DFT results

Task: estimate the rVV10 result for Hf2TiTe6 [R-3].
Answer: DOS within ~0.2 eV of EF 0.444 states/eV per atom, arithmetic mean of the Voigt and Reuss shear moduli 18.91 GPa, E_VRH 46.99 GPa, C11 72.65 GPa, C12 17.01 GPa and C13 15.99 GPa

Task: estimate the r2SCAN result for LaAuSO2 [P21].
Answer: calculated E_gap 1.41 eV